Simulation summary

Compound	Space group	Case	Functional	Result
orthorhombic Ta₃Mo (010) surface	Immm, No. 71	9.2 Å thick film	DFT-r2SCAN	mean density of states in a window of roughly ±0.2 eV centred on E_F 0.997 states/eV per atom
tetragonal MgZr₂Mo (110) surface	P4/mmm, No. 123	7.2 Å thick film	DFT (LDA)	mean density of states in a window of roughly ±0.2 eV centred on E_F 1.145 states/eV per atom
trigonal CuSnSb	P3m1, No. 156	-	mTASK	mean density of states in a window of roughly ±0.2 eV centred on E_F 0.341 states/eV per atom; mean carrier speed at the Fermi energy 11.48 10⁵ m/s
orthorhombic RuB₂ (110) surface	-	9.7 Å thick film	DFT (LDA)	mean density of states in a window of roughly ±0.2 eV centred on E_F 0.361 states/eV per atom